Simulation summary

Formula & Space group & System & Theory & Remark & Work function [eV] \\
\hline
Ti3Co2NiSi3 & Amm2 & (110) surface, 6.9 Å film & RPBE & - & 4.0 \\
TiSnS$_4$ & P2/m & freestanding sheet, 2-layer stack & PBE+D3(BJ) & doubtful & 6.4 \\
CuAu-type MgIn(101) slab & - & slab thickness = 13.1 Å & PBE & - & 3.7 \\
CoNbO4 & C2/m & (001) surface, 12.2 Å film & PBEsol & - & 5.5 \\